Within PET-OMAD, Reuss's bound at 300 K (on a structure that the potential relaxed and DFT didn't), half-Heusler MgPtSb is found to have a Reuss-averaged bulk modulus B$_R$ at 300 K (ML potential) of 92 GPa.

LiNbO3-type MgSiO$_3$ was studied in time-dependent LDA, where its main EELS peak energy (TDDFT) equals 26.0 eV.

When GaTeI (phase not stated) is measured, the density is 4.75 g/cm³. GaTeI [P3m1] was studied in r²SCAN+rVV10, where its ρ equals 5.16 g cm⁻³, its E$_{hull}$ (compound itself excluded from the hull) equals 19 meV per atom and its atomisation energy per atom equals 2.80 eV/atom.

Within r²SCAN+rVV10, at 300 K with vibrations, ZrGe [Fm-3m] is found to have a phonon-corrected volume V at 300 K from the r2SCAN meta-GGA of 20.45 Å3/atom.